First-principles data

rev-vdW-DF2 run on CH2CH on N/Ti-terminated TiN(100) finished: closest C(ads)–Ti(surf) contact = 2.16 Å, maximum C–H bond distance in the adsorbate = 1.11 Å, intra-adsorbate C–C bond length = 1.34 Å